DFT results

| crystal | space group | system | method | remark | ρ(300 K) [uOhm cm] |
|---|---|---|---|---|---|
| trigonal Zn2Au2MgBa | P-3m1 | - | DFT (PBEsol) | - | 18.5 |
| tetragonal AlAg | P42/mmc | - | r2SCAN meta-GGA | - | 10.2 |
| hexagonal AlCuZr | P63/mmc | using the TiCuAl cell parameters | r2SCAN meta-GGA | doubtful | 39.0 |
| Nb3W5 | I-4m2 | - | r2SCAN meta-GGA | - | 5.0 |
| rhombohedral Zn2PtSr | R3m | - | r2SCAN meta-GGA | - | 21.0 |
| orthorhombic WZr3 | Immm | using the Ta3W cell parameters | DFT (PBEsol) | - | 30.0 |
| tetragonal CuAg4Si | P4/mmm | - | DFT (PBEsol) | - | 9.6 |
| cubic Al3Rh | Pm-3n | - | r2SCAN meta-GGA | - | 21.0 |